hydroxyl-covered monoclinic ZrO2(-111) with a bridging OH density of 4.5 × 10¹⁴ cm⁻², surface Zr atom (bonded to 6 O, and to S of the adsorbate; 1.3 Å below the adsorbate-free surface's top heavy atom) beside intact adsorbed BuSH, at a coverage of 0.75/nm² by r2SCAN+rVV10 (remark: at best metastable, as a reacted form is lower; a bond of the surface opens) → shortest bond length Zr-O 2.04 Å, longest bond length Zr-O 2.23 Å, bond length Zr-S (to the adsorbate) 2.83 Å